First-principles data

* Rb₃Al₂GaBi₃H₃ (R3), +1% strain applied along the [11̄00] axis: HSE06 (remark: doubtful: two programs disagree under PBEsol) smallest first-neighbour distance of hydrogen 1.642 Å, maximum first-shell H–neighbour separation r_max 1.654 Å